TiW [P4/nmm] / r2SCAN / volume 16.4 Å³ per atom
Ca2Au2Ga [C2/m] / r²SCAN+D4+SOC / volume 22.6 Å³ per atom
AuSnSb [P213] / OFR2 / volume 24.4 Å³ per atom
KAgZn3S4 [Cm] / r2SCAN / volume 21.6 Å³ per atom